Calculated properties

Pt on Ga's site in beta-Ga2O3 [C2/m] (charge -1, on the Ga site with 6 O at 1.94 to 2.07 Å) was studied in DFT (r2SCAN) (remark: such values missed their lab check), where its initial-state ΔBE(O 1s) w.r.t. perfect crystal (one atom at r = 2.0 Å from defect center, 3rd highest value of 3 site types at this r) equals -0.13 eV, its initial-state O 1s core-level binding energy shift relative to the pristine crystal for an atom 2.0 Å from the defect center (2nd highest value among 3 inequivalent site types at that distance) equals -0.01 eV, its oxygen 1s initial-state core-level shift (CLS) in binding energy with respect to the pristine crystal, for the one atom with the highest value among 3 inequivalent types 2.0 Å from the center of the defect equals 0.14 eV, its O 1s binding energy shift relative to defect-free bulk in the initial-state approximation (single atom 2.1 Å from the defect centre) equals 0.18 eV, its O 1s binding energy shift relative to defect-free bulk in the initial-state approximation (single atom 2.6 Å from the defect centre) equals -1.22 eV and its O 1s binding energy shift relative to defect-free bulk in the initial-state approximation (single atom 2.7 Å from the defect centre) equals -1.46 eV.
Within DFT (r2SCAN), the Cl$_{O}$ defect in monoclinic ZrO$_{2}$ (charge +3, on the O site with 3 Zr at 2.05 to 2.16 Å) (remark: such values missed their lab check; metastable, as the same atoms form a lower defect) is found to have an O 1s binding energy shift relative to defect-free bulk in the initial-state approximation (single atom 4.3 Å from the defect centre) of 0.84 eV.
Cu$_{i}$–Ba$_{Hf}$ in monoclinic HfO$_{2}$ (charge -3) was studied in DFT (r2SCAN) (remark: such values missed their lab check), where its O 1s binding energy shift relative to defect-free bulk in the initial-state approximation (single atom 3.4 Å from the defect centre) equals -0.78 eV, its O 1s binding energy shift relative to defect-free bulk in the initial-state approximation (single atom 3.5 Å from the defect centre) equals -0.90 eV, its initial-state ΔE$_{B}$(O 1s), defective minus perfect crystal, for a single atom 3.8 Å from the defect centre (lower signed value of 2 site types there) equals -0.94 eV, its O 1s BE(defective) − BE(pristine), initial state only, single atom, higher-valued of 2 kinds of site at 3.8 Å from the defect centre equals -0.51 eV and its O 1s binding energy shift relative to defect-free bulk in the initial-state approximation (single atom 4.2 Å from the defect centre) equals -0.38 eV.
Sr$_{Hf}$–Mg$_{Hf}$ in ZrHfO$_{4}$ [Pc] (polar orthorhombic phase, Hf and Zr in alternate (001) planes, charge 0) was studied in DFT (r2SCAN) (remark: such values missed their lab check), where its oxygen 1s initial-state core-level shift (CLS) in binding energy with respect to the pristine crystal, for the one atom with the highest value among 3 inequivalent types 3.8 Å from the center of the defect equals 2.89 eV, its O 1s binding energy shift relative to defect-free bulk in the initial-state approximation (single atom 4.1 Å from the defect centre) equals -0.45 eV and its O 1s binding energy shift relative to defect-free bulk in the initial-state approximation (single atom 4.3 Å from the defect centre) equals -0.34 eV.
Within DFT (r2SCAN), Mo$_{In}$–Ga$_{In}$ in bixbyite In$_{2}$O$_{3}$ (charge +3, on the In site with 6 O at 2.13 to 2.23 Å) (remark: such values missed their lab check) is found to have an O 1s binding energy shift relative to defect-free bulk in the initial-state approximation (single atom 1.1 Å from the defect centre) of 2.16 eV, an initial-state ΔE$_{B}$(O 1s), defective minus perfect crystal, for a single atom 2.5 Å from the defect centre (lower signed value of 2 site types there) of 1.15 eV, an O 1s BE(defective) − BE(pristine), initial state only, single atom, higher-valued of 2 kinds of site at 2.5 Å from the defect centre of 2.09 eV, an initial-state ΔE$_{B}$(O 1s), defective minus perfect crystal, for a single atom 2.6 Å from the defect centre (lower signed value of 2 site types there) of 0.96 eV, an O 1s BE(defective) − BE(pristine), initial state only, single atom, higher-valued of 2 kinds of site at 2.6 Å from the defect centre of 2.14 eV and an O 1s binding energy shift relative to defect-free bulk in the initial-state approximation (single atom 2.7 Å from the defect centre) of 0.89 eV.
F on O's site next to Y on Hf's site in HfSiO4 [I41/amd] (charge 0) was studied in DFT (r2SCAN) (remark: such values missed their lab check), where its O 1s binding energy shift relative to defect-free bulk in the initial-state approximation (single atom 2.2 Å from the defect centre) equals -0.16 eV, its initial-state contribution to the O 1s XPS binding-energy shift from the pristine crystal, averaged over 2 atoms 2.4 Å from the defect centre equals -0.33 eV, its initial-state contribution to the O 1s XPS binding-energy shift from the pristine crystal, averaged over 2 atoms 2.5 Å from the defect centre equals -0.46 eV, its Si 2p binding energy shift relative to defect-free bulk in the initial-state approximation (single atom 2.8 Å from the defect centre) equals 0.87 eV, its initial-state contribution to the O 1s XPS binding-energy shift from the pristine crystal, averaged over 2 atoms 3.2 Å from the defect centre equals -0.34 eV and its initial-state contribution to the O 1s XPS binding-energy shift from the pristine crystal, averaged over 2 atoms 3.3 Å from the defect centre equals 0.17 eV.
Within DFT (r2SCAN), V$_{O}$–Zr$_{Sc}$ in C-type Sc$_{2}$O$_{3}$ (charge -1, on the Sc site with 6 O at 2.08 to 2.16 Å) (remark: such values missed their lab check) is found to have an initial-state O 1s core-level binding energy shift relative to the pristine crystal, averaged over 2 atoms at 3.5 Å from the defect center (lower value of 2 inequivalent site types at that distance) of -0.21 eV, an O 1s BE(defective) − BE(pristine), initial state only, single atom, higher-valued of 2 kinds of site at 3.5 Å from the defect centre of -0.13 eV, an initial-state contribution to the O 1s XPS binding-energy shift from the pristine crystal, averaged over 2 atoms 3.6 Å from the defect centre of -0.21 eV, an O 1s binding energy shift relative to defect-free bulk in the initial-state approximation (single atom 3.7 Å from the defect centre) of -0.33 eV, an O 1s binding energy shift relative to defect-free bulk in the initial-state approximation (single atom 4.8 Å from the defect centre) of -0.34 eV and an O 1s binding energy shift relative to defect-free bulk in the initial-state approximation (single atom 5.6 Å from the defect centre) of -0.34 eV.